DFT results

| crystal | space group | method | magnetic moment per atom [μ_B/atom] |
|---|---|---|---|
| SrCo2GeP | Cm | DFT (LDA) | 0.0 |